Simulation summary

rev-vdW-DF2 predicts that monoclinic ordered GeS₀.₂₅Te₀.₇₅ in Pm (+2% uniaxial strain along [001]) has a lattice parameter along the a axis of 4.305 Å, a b of 4.117 Å, a lattice parameter c of 12.15 Å, a density of 5.460 g/cm3, an average nearest-neighbor distance of 2.712 Å and a smallest first-neighbour distance of sulfur of 2.482 Å.